Calculated properties

monoclinic CaSnAs$_2$O$_8$ (space group #12)
functional: SevenNet-l3i5+D3(BJ) (machine-learned potential)
incompressibility: 57 GPa

trigonal Sc$_2$GeTe (space group #164)
functional: MACE-MPA-0 (machine-learned potential)
incompressibility: 62 GPa

rhombohedral Zr$_3$TaSe$_8$ (zirconium tantalum selenide) (space group #166)
functional: rVV10
incompressibility: 36 GPa

LiNaSO4 (space group I-4)
functional: DFT (PBEsol)
incompressibility: 39 GPa

tetragonal intermetallic Mn$_4$FePtPd$_4$ (space group #99)
functional: DFT (r2SCAN)
remark: not the ground state
incompressibility: 146 GPa

Ba3SrTa2O9 (space group P-3m1)
functional: DFT (PBEsol)
incompressibility: 100 GPa

rhombohedral Li$_2$CaMgBr$_6$ (lithium calcium magnesium bromide) (space group #146)
functional: DFT (PBEsol)
incompressibility: 28 GPa

cubic Cd$_3$PbSe$_4$ (cadmium lead selenide) (space group #221)
functional: DFT (PBEsol)
incompressibility: 65 GPa

hexagonal intermetallic ScAuGa (space group #189)
functional: DFT (PBEsol)
incompressibility: 117 GPa

cubic intermetallic CrCu$_2$Pd (space group #225)
functional: DFT (r2SCAN)
remark: not the ground state
incompressibility: 143 GPa

monoclinic SrZn$_2$YTe$_4$ (strontium zinc yttrium telluride) (space group #10)
functional: hybrid DFT (HSE06)
incompressibility: 37 GPa

tetragonal intermetallic ScNi$_2$Zn (space group #123), on the lattice of TiNi2Zn
functional: DFT (PBEsol)
incompressibility: 190 GPa

AlAsS4 (space group I-4)
functional: PET-OMat-S (machine-learned potential)
incompressibility: 15 GPa

tetragonal intermetallic Pd$_3$NiAu$_2$ (space group #123)
functional: DFT (PBEsol)
incompressibility: 195 GPa

monoclinic intermetallic TaTiW$_4$ (space group #12)
functional: PET-MAD-S 1.6 (machine-learned potential)
incompressibility: 198 GPa

TaV2Ni6Cd3 (space group Cmmm)
functional: DFT (r2SCAN)
incompressibility: 160 GPa

Al3B4N5As2 (space group Imm2)
functional: PET-OMAD-S (machine-learned potential)
incompressibility: 198 GPa

NO2 (space group P-1), at 4.5 GPa
functional: PET-OMat-S+D3(BJ) (machine-learned potential)
incompressibility: 36 GPa
lab value: NO2 (ionic nitrosonium nitrate, orthorhombic, Pna21): bulk modulus = 45.2 GPa (298 K, Birch-Murnaghan fit, extrapolated to zero pressure, X-ray diffraction compression)

tetragonal intermetallic Ni$_5$AuIn$_2$ (space group #139)
functional: SevenNet-l3i5 (machine-learned potential)
incompressibility: 136 GPa

orthorhombic MgHg$_2$Zn$_3$Se$_6$ (magnesium mercury zinc selenide) (space group #25)
functional: PET-MAD-S 1.6 (machine-learned potential)
incompressibility: 53 GPa

Zr3VC3N (space group R3m)
functional: PET-MAD-S 1.6 (machine-learned potential)
incompressibility: 223 GPa

hexagonal Hf$_3$Ti$_3$CoSb$_2$ (hafnium titanium cobalt antimonide) (space group #189), on the lattice of Hf3Zr3CoSb2
functional: PET-OMat-S (machine-learned potential)
incompressibility: 80 GPa

trigonal ScAlSi$_2$ (scandium aluminum silicide) (space group #164)
functional: DFT-LDA
incompressibility: 95 GPa

CaSnTe2 (space group P4/mmm)
functional: hybrid DFT (HSE06)
incompressibility: 42 GPa

HgZnS2 (space group P63mc), on the lattice of HgZnSe2
functional: DFT (PBEsol)
incompressibility: 32 GPa

HfIrSi (space group Pnma)
functional: DFT (PBEsol)
incompressibility: 228 GPa

rhombohedral ordered AlP$_{0.2}$As$_{0.8}$ (space group #166)
functional: PET-OMAD-S (machine-learned potential)
incompressibility: 94 GPa

tetragonal intermetallic PtNi$_2$CuRu$_4$ (space group #99)
functional: MACE-MPA-0 (machine-learned potential)
incompressibility: 254 GPa

orthorhombic ZnTaNbSb$_3$ (zinc tantalum niobium antimonide) (space group #24)
functional: PET-OMat-S (machine-learned potential)
incompressibility: 115 GPa

NbRuCoGa (space group F-43m), on the lattice of NbRuCoAl
functional: DFT (r2SCAN)
incompressibility: 218 GPa

rhombohedral SnSi$_7$C$_2$Ge$_6$ (space group #160)
functional: PET-OMat-S (machine-learned potential)
incompressibility: 80 GPa

IrRhZnAl (space group P4222)
functional: PET-OMAD-S (machine-learned potential)
incompressibility: 208 GPa